DFT results

r²SCAN gives PtIrW2 (Pmm2) an elastic constant C11 of 655 GPa, an elastic constant C12 of 183 GPa, an elastic constant C13 of 184 GPa, an elastic constant C22 of 676 GPa, an elastic constant C23 of 211 GPa and an elastic constant C33 of 597 GPa.
r²SCAN predicts that Bi2BaB4O10 (P2_1/c) has a theoretical volume deformation potential of the minimum direct band gap of 1.47 eV and a bulk modulus of 76.1 GPa.
r²SCAN+rVV10 shifted to the HSE06 gap gives C4H8Cl3MoO2 (P-1) a long-wavelength limit of the optical refractive index n∞ of 1.81, an ion-clamped dielectric constant of 3.27, a n(589 nm) of 1.86, a Δn(λ → ∞) of 0.080, a birefringence at 589 nm of 0.100 and an Abbe value of 19.
r²SCAN gives PtNb4 (C2/m) a 4d-projected electron count per Nb site in the occupied bands of 4.2, a band center ε_4d − EF of occupied Nb states of -2.06 eV, a 5d-projected electron count per Pt site in the occupied bands of 8.8 and a band center ε_5d − EF of occupied Pt states of -4.12 eV.
r²SCAN gives La3Ru2Au (P4/mmm) an abs. cross section per particle volume (small sphere in water, 400–700 nm) of 13 μm²/μm³ and an abs. cross section per particle volume (small sphere in water, 700–1350 nm) of 4.9 μm²/μm³.
r²SCAN+U gives NaLiPu2Br8 (P2/m) a magnetic moment of 0.00 μB per atom.
r²SCAN predicts that CaLa2Ni6Pt3 (R-3m) has a volume magnetization μ0M of 0.11 T and a spin polarization of the density of states at the Fermi level of -40 %.
r²SCAN+U predicts that Sn3NiF9 (Cc) has an energy separation to the next valence band of the same spin of 0.57 eV.